RhCu₂Al₄ intermetallic [Cmmm, orthorhombic]; OFR2; density of states within about 0.2 eV of the Fermi level: 0.244 states/eV per atom